gaseous Co(CO)2(NO)(thf), name: dicarbonyl(nitrosyl)(tetrahydrofuran)cobalt; ωB97M-V//ωB97X-D3(BJ) (remark: spin-contaminated); cation energy change on optimisation from the neutral molecule's geometry: -0.70 eV
gaseous BMe2(Me-amd), name: (N,N'-dimethylacetamidinato)dimethylborane; ωB97M-V//ωB97X-D3(BJ); cation energy change on optimisation from the neutral molecule's geometry: -0.31 eV
gaseous YEt2(OH), name: diethyl(hydroxo)yttrium; ωB97M-V//ωB97X-D3(BJ); cation relaxation energy (E_rearranged − E_neutral geometry): -0.81 eV
gaseous BMe2(hfac), name: (hexafluoroacetylacetonato)dimethylborane; ωB97M-V//ωB97X-D3(BJ); cation energy change on optimisation from the neutral molecule's geometry: -0.72 eV; ΔE_relax (anion, neutral geometry → anion geometry): -0.46 eV
gaseous ScCl2(NMe2), name: dichloro(dimethylamido)scandium; ωB97M-V//ωB97X-D3(BJ); cation energy change on optimisation from the neutral molecule's geometry: -0.58 eV; ΔE_relax (anion, neutral geometry → anion geometry): -0.24 eV
gaseous dmap, name: 1-dimethylamino-2-propoxyl radical; ωB97M-V//ωB97X-D3(BJ); cation relaxation energy (E_rearranged − E_neutral geometry): -3.94 eV